DFT results

1. transfer of one hydrogen atom from CH3CH2I* to the surface, leaving CH2CH2I*, on Rh(111) initially covered with 1.9 Cp rings/nm², 1.57 nm² cell: optB88-vdW//rev-vdW-DF2 (remark: the same calculation in rev-vdW-DF2 missed its lab check on clean surfaces' barriers; an adsorbed state may be short-lived; only an estimate, as no saddle converged; further bonds break past the saddle) reverse activation energy relative to the separately adsorbed products 0.72 eV
2. SiH3Cl(ads) → SiH2Cl(ads) + H(ads) on CoSi2(111) (Si termination, Co precoverage 5.4 nm⁻²), 1.12 nm² cell: optB88-vdW//rev-vdW-DF2 (remark: the same calculation in rev-vdW-DF2 missed its lab check on clean surfaces' barriers; DFT didn't follow the whole path; the top lies below the separated reactants or products) reverse activation energy relative to the separately adsorbed products 0.16 eV, transition-state energy referenced to the vapour-phase reactant -2.21 eV
3. decomposition of surface-bound CH3CH2I to surface-bound C2H5 and I on Ru(0001) with 11.8 coadsorbed F atoms per nm², 1.02 nm² cell: rev-vdW-DF2 (remark: this method missed its lab check on clean surfaces' barriers; the layer rearranges into a higher form than its reference, and a lower one may exist; the barrier may be far too high, as the path may not begin at the reactant's lowest pose; only an estimate, as no saddle converged) reverse activation energy relative to the separately adsorbed products 1.66 eV
4. reaction H2* + O* → OH* + H* on Si-terminated Mo3Si(110) precovered with 14.8 O per nm², 1.35 nm² cell: optB88-vdW//rev-vdW-DF2 (remark: the same calculation in rev-vdW-DF2 missed its lab check on clean surfaces' barriers; the surface itself rearranges; the layer rearranges into a higher form than its reference, and a lower one may exist; the layer has a lower arrangement that the search missed) reverse activation energy relative to the separately adsorbed products 2.77 eV